{"compound": "alpha-quartz GeO2", "system": "complex formed by an O vacancy defect and an O vacancy defect, charge -1, spin 1/2, about C2 symmetry, nucleus: Ge with 2 O at 1.83 Å, with the most spin", "method": "r²SCAN on HSE06 geometries", "remark": "the isotropic part lacks core polarization", "isotropic ⁷³Ge hyperfine constant [MHz]": -463, "⁷³Ge dipolar hyperfine constant T (A∥ = a_iso + 2T) [MHz]": -8.74}
{"compound": "diamond-cubic Ge", "space_group": "Fd-3m", "system": "vacancy of Ge, at the measured lattice, charge -3, spin 1/2, about C1 symmetry, nucleus: Ge with 4 Ge at 2.45 to 2.49 Å, 4.31 Å from the atom with the most spin", "method": "PBEsol on HSE06 geometries", "remark": "probably depends on the cell's size; sensitive to the k-mesh; the isotropic part lacks core polarization", "isotropic ⁷³Ge hyperfine constant [MHz]": -6.81, "⁷³Ge dipolar hyperfine constant T (A∥ = a_iso + 2T) [MHz]": -1.79}
{"compound": "zincblende Si0.5Ge0.5", "system": "F interstitial, an ordered alloy, charge 0, spin 1/2, about Cs symmetry, nucleus: Ge with 4 Si at 2.38 to 2.41 Å, 3.27 Å from the atom with the most spin, mean of 2 alike", "method": "r²SCAN on HSE06 geometries", "remark": "this charge is never the stable one; the isotropic part lacks core polarization", "isotropic ⁷³Ge hyperfine constant [MHz]": -15.4, "⁷³Ge dipolar hyperfine constant T (A∥ = a_iso + 2T) [MHz]": 0.36}